Crystal, Symmetry, Case, Method, Median mean free path of heat-carrying phonons [nm], Median group velocity vg of the heat carriers [km s⁻¹], Median lifetime of heat-carrying phonons [ps]
tetragonal PbO, -, at 300 K, r2SCAN+rVV10, 25, 1.9, 16
SrInAlTe4, P4/nbm, at 600 K, r2SCAN+rVV10, 16, 1.6, 8.6
CrPSe3S, C2/m, at 300 K, r2SCAN+rVV10, 67, 2.2, 28
CrSnRuO6, P4_2nm, at 300 K, r2SCAN+U, 110, 3.9, 24
K4SnTe2Se2, Pnma, at 300 K, r2SCAN+rVV10, 13, 1.4, 7.9
MnGaTeO6, C2/c, at 600 K, r2SCAN+U, 14, 3.4, 4.2
CeN, Fm-3m, at 600 K, DFT (r2SCAN), 22, 2.7, 7.4
BaY2O4, Cmcm, at 300 K, DFT (r2SCAN), 34, 3.0, 11
Ge3O4, Pbam, at 300 K, DFT (r2SCAN), 39, 3.0, 12
BiMnO(AsO4), P-1, at 300 K, r2SCAN+U, 35, 2.2, 14
TiP2O6F2, P-3, at 300 K, r2SCAN+rVV10, 18, 3.4, 4.8
CuScTe2, R3m, at 300 K, r2SCAN+rVV10, 53, 1.9, 25